- orthorhombic Ca₂Zn₃ (Immm): r2SCAN volume-normalised absorption cross-section of a small spherical particle in water over 400–700 nm 26 μm²/μm³, volume-normalised absorption cross-section of a small spherical particle in water over 700–1350 nm 4.7 μm²/μm³
- orthorhombic MoInSn (Fddd): r2SCAN volume-normalised absorption cross-section of a small spherical particle in water over 400–700 nm 11 μm²/μm³, volume-normalised absorption cross-section of a small spherical particle in water over 700–1350 nm 4.9 μm²/μm³
- monoclinic PdAu₂Zn₆ (C2/m): r2SCAN volume-normalised absorption cross-section of a small spherical particle in water over 400–700 nm 14 μm²/μm³, volume-normalised absorption cross-section of a small spherical particle in water over 700–1350 nm 3.5 μm²/μm³
- tetragonal ordered SrMg₀.₅Zn₁.₅Au₂ (P4̄m2): r2SCAN volume-normalised absorption cross-section of a small spherical particle in water over 400–700 nm 23 μm²/μm³, volume-normalised absorption cross-section of a small spherical particle in water over 700–1350 nm 3.3 μm²/μm³